Relaxed structures from a DFT study of Fe on In's site at the P core of the 90° Shockley partial in InP (F-43m)

They can include metastable forms and reference structures, such as a clean host or a free molecule. Learned potentials proposed many of the starting structures, and made any amorphous part.

The defect in the dipole's cell (FeIn287P288, charge +1, net moment 4 μB), relaxed in r2SCAN:
576
Lattice="20.4103 -20.5032 0.021 22.9027 20.5032 -0.0398 0 0 16.707" pbc="T T T"
P 11.419 -10.684 0.021
P 21.139 -7.263 0.005
P 28.306 -7.256 0.003
In 8.951 -6.401 0.014
In 23.55 -6.396 0.004
In 30.705 -6.408 0.027
P 30.779 -3.853 0.016
P 37.686 -3.918 0.003
P 8.858 -3.836 0.01
P 23.697 -3.837 -0.001
In 18.929 -2.987 0.002
In 26.107 -2.954 -0.002
P 3.569 -0.446 0.022
P 19.326 -0.447 0.002
In 8.173 0.439 0.037
P 36.871 2.938 0.006
P 22.064 2.986 -0.007
P 15.008 3.109 -0.009
In 17.389 3.911 0
In 24.489 3.858 -0.01
P 31.888 6.329 0.042
P 24.597 6.415 -0.006
P 17.442 6.45 0.008
In 34.304 7.229 -0.002
In 19.838 7.287 -0.003
In 27.023 7.252 0
P 12.65 9.81 -0.011
P 19.841 9.836 0.004
P 27.052 9.817 -0.008
In 15.046 10.647 0.034
In 22.238 10.693 -0.01
In 29.474 10.66 0.006
P 29.44 13.23 -0.018
P 22.182 13.252 -0.017
In 17.388 14.04 -0.002
In 24.586 14.098 -0.024
In 19.631 17.497 -0.032
P 15.003 13.189 0.09
In 14.556 0.6 0.204
In 31.892 3.736 0.159
In 33.166 -3.007 0.303
P 33.827 -0.538 1.01
In 12.047 0.635 1.429
P 35.953 -0.612 1.743
P 12.747 -3.719 1.944
In 12.671 -6.312 2.037
P 30.249 -0.491 2.016
In 25.392 0.44 1.992
In 40.85 0.446 2.033
P 11.438 3.065 2.006
In 6.752 3.903 2.03
In 13.802 3.972 2.046
In 9.064 7.306 2.037
In 23.224 17.509 2.045
P 22.86 20.059 2.029
P 17.629 -17.508 2.085
In 20.034 -16.649 2.088
P 19.916 -14.095 2.09
P 27.09 -14.06 2.074
In 15.019 -13.281 2.097
In 22.317 -13.236 2.087
P 15.036 -10.695 2.092
P 22.29 -10.682 2.088
P 29.45 -10.665 2.081
In 31.861 -9.878 2.091
In 10.216 -9.79 2.114
In 17.46 -9.83 2.095
In 24.687 -9.813 2.088
P 17.517 -7.26 2.1
P 24.728 -7.262 2.088
P 31.843 -7.349 2.095
P 10.234 -7.197 2.099
In 19.945 -6.406 2.095
In 27.128 -6.404 2.086
P 27.242 -3.853 2.076
P 5.218 -3.835 2.098
P 20.098 -3.845 2.1
In 36.488 -3.119 2.098
In 7.64 -2.963 2.131
In 22.528 -2.968 2.084
In 29.631 -2.977 2.098
In 15.281 -2.944 2.066
P 15.857 -0.444 2.148
P 22.937 -0.428 2.06
In 4.757 0.433 2.112
In 18.25 0.429 2.127
P 4.399 2.977 2.069
P 18.499 2.983 2.091
P 25.708 2.989 2.062
In 35.476 3.685 2.086
In 28.174 3.81 2.069
In 20.901 3.853 2.088
P 35.507 6.295 2.067
P 21.002 6.41 2.088
P 28.244 6.382 2.08
P 13.847 6.496 2.085
In 30.686 7.211 2.132
In 16.256 7.283 2.097
In 23.407 7.275 2.085
P 16.246 9.823 2.118
P 23.434 9.835 2.082
P 30.707 9.801 2.094
In 18.64 10.673 2.094
In 25.847 10.685 2.08
P 18.585 13.222 2.093
P 25.808 13.25 2.069
In 20.97 14.09 2.075
In 28.224 14.101 2.072
P 20.838 16.646 2.056
In 34.22 -6.512 2.221
P 7.221 -0.412 2.218
P 33.043 2.71 2.232
P 34.147 -3.984 2.403
Fe 32.363 0.412 2.689
P 12.185 -0.401 3.851
P 39.562 -0.431 4.049
In 28.899 0.407 3.991
In 37.057 0.423 3.966
In 11.605 -2.909 4.094
P 26.48 -0.436 4.114
In 1.132 0.434 4.145
P 14.911 2.985 4.124
P 36.846 2.969 4.139
P 7.918 3.126 4.146
In 39.278 3.832 4.125
In 10.306 3.975 4.099
P 10.265 6.502 4.124
P 24.438 16.643 4.138
In 19.63 17.534 4.129
P 21.233 -17.519 4.177
In 23.622 -16.649 4.177
P 16.277 -14.108 4.178
P 23.509 -14.1 4.177
In 18.694 -13.25 4.177
In 25.897 -13.236 4.173
P 11.422 -10.698 4.193
P 18.679 -10.688 4.177
P 25.859 -10.691 4.176
In 13.831 -9.784 4.171
In 21.091 -9.829 4.176
In 28.252 -9.849 4.172
P 21.143 -7.271 4.177
P 28.255 -7.314 4.176
P 13.862 -7.192 4.153
In 30.666 -6.561 4.188
In 16.314 -6.376 4.185
In 23.55 -6.399 4.173
In 9.024 -6.285 4.189
P 30.649 -4.048 4.158
P 37.696 -3.892 4.194
P 16.431 -3.808 4.195
P 23.694 -3.845 4.169
P 9.052 -3.67 4.187
In 3.937 -3.008 4.178
In 18.903 -2.97 4.183
In 26.103 -2.976 4.157
P 3.546 -0.459 4.16
P 19.345 -0.436 4.242
In 14.645 0.427 4.206
In 21.788 0.435 4.179
P 29.363 2.937 4.175
P 22.084 2.986 4.168
In 17.315 3.84 4.169
In 24.509 3.85 4.154
P 31.889 6.299 4.228
P 17.405 6.396 4.184
P 24.614 6.414 4.165
In 34.305 7.21 4.156
In 12.665 7.314 4.173
In 19.806 7.254 4.175
In 27.039 7.265 4.164
P 12.644 9.845 4.177
P 19.827 9.808 4.178
P 27.077 9.838 4.163
In 15.053 10.637 4.213
In 22.224 10.676 4.17
In 29.502 10.704 4.172
P 22.173 13.234 4.162
P 29.503 13.292 4.155
In 17.39 14.059 4.184
In 24.574 14.085 4.155
In 8.26 0.619 4.318
In 31.882 3.691 4.281
P 15.022 13.172 4.263
In 32.916 -3.029 4.458
P 32.243 -0.539 4.972
In 10.959 0.633 5.795
P 30.2 -0.615 5.939
P 36.137 -0.497 6.134
In 40.81 0.433 6.141
In 29.603 -3.101 6.232
In 25.378 0.452 6.231
P 4.396 2.987 6.245
P 11.431 3.089 6.194
In 28.141 3.837 6.233
In 13.85 3.886 6.236
P 13.836 6.432 6.246
P 35.557 6.391 6.25
In 9.068 7.304 6.222
P 25.803 13.237 6.241
In 20.968 14.096 6.246
In 28.218 14.085 6.237
P 20.83 16.655 6.22
In 23.216 17.518 6.222
P 22.851 20.07 6.184
P 17.603 -17.516 6.258
In 20.016 -16.66 6.263
P 19.905 -14.103 6.268
P 27.091 -14.058 6.271
In 15.067 -13.232 6.266
In 22.308 -13.245 6.268
P 15.053 -10.66 6.257
P 22.281 -10.689 6.268
P 29.453 -10.662 6.261
In 31.857 -9.854 6.29
In 10.217 -9.795 6.278
In 17.479 -9.819 6.264
In 24.679 -9.823 6.263
P 17.531 -7.257 6.26
P 24.713 -7.271 6.265
P 31.845 -7.321 6.299
P 10.231 -7.201 6.276
In 19.957 -6.405 6.264
In 27.115 -6.431 6.265
In 12.668 -6.32 6.261
P 5.207 -3.855 6.257
P 27.204 -3.882 6.259
P 20.107 -3.848 6.26
P 12.736 -3.723 6.261
In 7.625 -2.976 6.255
In 22.536 -2.975 6.258
In 36.497 -3.041 6.269
In 15.247 -2.921 6.301
P 7.057 -0.455 6.294
P 22.953 -0.437 6.263
In 4.655 0.438 6.254
In 18.1 0.435 6.308
P 18.479 2.978 6.259
P 25.692 2.998 6.252
In 20.893 3.841 6.251
In 35.633 3.824 6.274
In 6.757 3.905 6.265
P 20.999 6.401 6.26
P 28.235 6.401 6.259
In 30.676 7.227 6.288
In 16.238 7.264 6.274
In 23.407 7.263 6.252
P 16.24 9.808 6.299
P 23.433 9.825 6.256
P 30.704 9.811 6.263
In 18.636 10.658 6.265
In 25.846 10.672 6.251
P 18.589 13.207 6.263
In 34.23 -6.49 6.359
P 15.619 -0.376 6.41
P 33.221 2.92 6.424
P 34.169 -3.95 6.458
In 33.816 0.418 6.753
P 10.534 -0.471 8.063
In 29.148 0.425 8.168
In 37.355 0.407 8.17
In 25.896 -13.199 8.35
In 28.278 -9.804 8.348
P 13.891 -7.23 8.33
P 37.688 -3.923 8.348
P 16.479 -3.842 8.348
In 11.28 -2.953 8.262
In 26.109 -2.954 8.339
P 39.748 -0.452 8.279
P 26.645 -0.429 8.26
In 1.121 0.427 8.334
In 21.755 0.438 8.33
P 36.882 2.938 8.348
P 7.941 2.997 8.325
P 22.066 2.986 8.345
P 29.394 2.97 8.309
P 15.009 3.109 8.345
In 10.286 3.946 8.296
In 24.492 3.856 8.338
In 39.291 3.851 8.323
P 24.599 6.414 8.346
P 10.257 6.476 8.306
In 34.309 7.232 8.342
In 12.664 7.278 8.332
In 27.025 7.251 8.349
P 12.65 9.811 8.341
P 27.053 9.815 8.345
In 22.238 10.693 8.344
P 29.441 13.227 8.333
P 22.181 13.252 8.336
In 17.389 14.036 8.348
In 24.586 14.097 8.329
P 24.455 16.658 8.31
In 19.633 17.496 8.318
P 21.229 -17.523 8.35
In 23.618 -16.653 8.355
P 16.282 -14.092 8.36
P 23.517 -14.098 8.354
In 18.698 -13.239 8.359
P 11.419 -10.682 8.373
P 18.677 -10.677 8.358
P 25.878 -10.654 8.352
In 13.841 -9.808 8.352
In 21.09 -9.821 8.356
P 21.14 -7.261 8.358
P 28.304 -7.256 8.356
In 8.951 -6.402 8.366
In 16.334 -6.401 8.351
In 23.55 -6.395 8.354
In 30.704 -6.416 8.377
P 30.781 -3.857 8.364
P 8.858 -3.837 8.364
P 23.699 -3.836 8.35
In 3.962 -2.996 8.351
In 18.931 -2.986 8.353
P 3.569 -0.446 8.376
P 19.331 -0.447 8.354
In 8.173 0.439 8.391
In 17.389 3.912 8.354
P 31.886 6.345 8.388
P 17.442 6.452 8.361
In 19.838 7.288 8.351
P 19.84 9.837 8.357
In 15.044 10.653 8.384
In 29.476 10.656 8.353
P 14.999 13.197 8.434
In 31.875 3.761 8.455
In 33.186 -3.077 8.636
In 14.557 0.6 8.558
P 33.926 -0.607 9.234
In 12.048 0.635 9.783
P 35.996 -0.625 10.09
P 12.748 -3.718 10.298
In 25.388 0.443 10.341
P 17.631 -17.508 10.44
In 20.036 -16.649 10.443
P 19.916 -14.095 10.443
P 27.09 -14.061 10.427
In 22.317 -13.237 10.441
P 15.037 -10.69 10.446
P 22.288 -10.682 10.441
P 29.449 -10.665 10.434
In 31.861 -9.88 10.445
In 17.463 -9.828 10.448
In 24.686 -9.816 10.442
P 24.723 -7.264 10.441
P 31.844 -7.349 10.448
In 19.946 -6.406 10.447
In 27.122 -6.411 10.44
In 12.671 -6.312 10.39
P 27.228 -3.857 10.43
In 22.528 -2.969 10.435
In 29.627 -3.031 10.449
In 15.282 -2.943 10.419
P 30.045 -0.492 10.359
P 22.936 -0.428 10.412
In 40.852 0.446 10.388
P 4.398 2.977 10.423
P 18.501 2.983 10.444
P 25.708 2.99 10.416
P 11.438 3.065 10.359
In 35.54 3.709 10.434
In 28.17 3.812 10.424
In 6.752 3.902 10.383
In 20.903 3.853 10.44
In 13.802 3.973 10.399
P 35.509 6.31 10.422
P 21.003 6.41 10.441
P 28.243 6.382 10.434
P 13.847 6.497 10.438
In 9.064 7.306 10.39
In 16.255 7.286 10.449
In 23.409 7.274 10.438
P 23.435 9.834 10.435
P 30.707 9.805 10.446
In 18.639 10.673 10.447
In 25.848 10.683 10.433
P 18.583 13.223 10.447
P 25.808 13.248 10.422
In 20.969 14.089 10.428
In 28.224 14.099 10.424
P 20.836 16.645 10.409
In 23.223 17.508 10.398
P 22.861 20.058 10.384
In 15.027 -13.274 10.45
In 10.216 -9.789 10.466
P 17.518 -7.259 10.453
P 10.234 -7.196 10.452
P 5.218 -3.837 10.451
P 20.098 -3.844 10.452
In 36.508 -3.135 10.453
In 7.639 -2.964 10.484
P 15.86 -0.443 10.501
In 4.755 0.433 10.465
In 18.254 0.429 10.478
In 30.68 7.218 10.482
P 16.244 9.827 10.469
In 34.225 -6.524 10.577
P 7.22 -0.412 10.572
P 33.033 2.878 10.605
P 34.16 -3.992 10.763
In 32.355 0.406 11.003
P 12.187 -0.401 12.204
In 11.605 -2.909 12.447
P 39.563 -0.435 12.406
In 28.831 0.423 12.401
In 37.066 0.422 12.351
P 21.233 -17.52 12.532
In 23.622 -16.65 12.531
P 16.277 -14.108 12.533
P 23.508 -14.102 12.531
In 18.694 -13.25 12.531
In 25.896 -13.239 12.526
P 11.422 -10.693 12.547
P 18.678 -10.689 12.531
P 25.857 -10.693 12.529
In 28.25 -9.853 12.526
In 13.833 -9.781 12.526
In 21.09 -9.831 12.53
P 21.14 -7.272 12.531
P 28.249 -7.319 12.53
P 13.863 -7.191 12.507
In 30.663 -6.577 12.544
In 16.314 -6.375 12.539
In 23.547 -6.402 12.528
In 9.025 -6.285 12.543
P 30.641 -4.06 12.523
P 16.432 -3.808 12.549
P 23.686 -3.847 12.523
P 9.053 -3.67 12.54
In 3.936 -3.009 12.531
In 18.904 -2.97 12.537
In 26.094 -2.983 12.517
P 3.545 -0.46 12.514
P 26.438 -0.437 12.486
In 1.131 0.433 12.502
In 21.79 0.435 12.535
P 29.357 2.943 12.539
P 14.911 2.986 12.477
P 22.085 2.985 12.522
P 36.851 2.968 12.505
P 7.918 3.126 12.499
In 17.316 3.841 12.521
In 24.51 3.849 12.511
In 39.286 3.833 12.483
In 10.306 3.974 12.453
P 17.405 6.397 12.536
P 24.615 6.413 12.519
P 10.264 6.502 12.477
In 34.309 7.218 12.519
In 12.664 7.314 12.526
In 19.807 7.254 12.528
In 27.039 7.264 12.522
P 12.644 9.844 12.531
P 19.826 9.809 12.531
P 27.078 9.837 12.517
In 22.224 10.675 12.523
In 29.501 10.704 12.528
P 22.172 13.234 12.516
P 29.504 13.292 12.508
In 17.391 14.055 12.542
In 24.574 14.084 12.508
P 24.437 16.642 12.492
In 19.632 17.529 12.486
P 37.698 -3.895 12.559
P 19.347 -0.436 12.596
In 14.647 0.427 12.558
P 31.88 6.337 12.596
In 15.054 10.636 12.569
P 15.022 13.171 12.624
In 8.26 0.618 12.671
In 31.856 3.753 12.699
In 32.927 -3.11 12.849
P 32.254 -0.627 13.489
In 10.959 0.632 14.147
P 30.176 -0.625 14.313
P 36.101 -0.499 14.498
In 40.805 0.432 14.503
P 11.431 3.088 14.547
P 22.847 20.069 14.54
P 17.602 -17.517 14.617
In 20.015 -16.661 14.618
P 19.904 -14.104 14.623
P 27.091 -14.059 14.624
In 15.065 -13.232 14.622
In 22.307 -13.247 14.622
P 15.052 -10.661 14.611
P 22.279 -10.691 14.622
P 29.453 -10.664 14.615
In 31.857 -9.855 14.645
In 10.217 -9.794 14.635
In 17.478 -9.82 14.618
In 24.677 -9.826 14.617
P 17.53 -7.258 14.614
P 24.709 -7.275 14.62
P 10.232 -7.2 14.63
In 19.956 -6.406 14.619
In 27.11 -6.438 14.622
In 12.668 -6.319 14.615
P 5.207 -3.855 14.61
P 27.19 -3.89 14.618
P 20.105 -3.849 14.615
P 12.736 -3.723 14.614
In 29.588 -3.117 14.6
In 7.625 -2.977 14.608
In 22.533 -2.976 14.616
In 36.496 -3.04 14.632
P 7.058 -0.455 14.647
P 22.945 -0.437 14.625
In 4.656 0.438 14.607
In 25.367 0.454 14.615
P 4.396 2.987 14.598
P 18.478 2.978 14.612
P 25.69 2.999 14.612
In 20.892 3.841 14.605
In 28.14 3.834 14.613
In 35.629 3.824 14.64
In 6.757 3.904 14.618
In 13.851 3.886 14.589
P 13.836 6.431 14.6
P 20.999 6.401 14.613
P 28.234 6.399 14.618
P 35.555 6.391 14.609
In 9.068 7.303 14.576
In 16.238 7.262 14.628
In 23.407 7.263 14.606
P 23.433 9.825 14.608
P 30.702 9.818 14.623
In 18.636 10.657 14.62
In 25.846 10.672 14.605
P 18.589 13.207 14.621
P 25.803 13.237 14.594
In 20.969 14.095 14.601
In 28.218 14.085 14.591
P 20.831 16.654 14.578
In 23.217 17.518 14.576
P 31.844 -7.323 14.657
In 34.232 -6.499 14.729
In 15.247 -2.921 14.655
In 18.1 0.435 14.661
In 30.669 7.237 14.668
P 16.241 9.806 14.653
P 15.619 -0.376 14.763
P 33.215 2.922 14.795
P 34.176 -3.961 14.859
In 33.815 0.438 15.248
P 10.534 -0.471 16.416
In 37.332 0.404 16.534
In 11.28 -2.953 16.616
P 39.731 -0.452 16.636
P 26.66 -0.434 16.625
In 29.181 0.404 16.615
In 10.286 3.946 16.65
P 21.229 -17.523 16.705
In 23.618 -16.653 16.708
P 16.28 -14.094 16.714
P 23.517 -14.098 16.708
In 18.696 -13.24 16.713
In 25.897 -13.199 16.703
P 18.676 -10.679 16.712
P 25.879 -10.654 16.706
In 13.84 -9.81 16.707
In 21.089 -9.822 16.71
In 28.279 -9.804 16.702
P 13.891 -7.231 16.684
In 16.333 -6.402 16.706
P 16.478 -3.842 16.702
In 3.963 -2.996 16.705
In 1.122 0.427 16.687
In 21.748 0.438 16.69
P 7.942 2.996 16.679
P 29.402 2.958 16.671
In 39.279 3.848 16.68
P 10.257 6.475 16.66
In 12.664 7.277 16.686
P 24.456 16.658 16.663
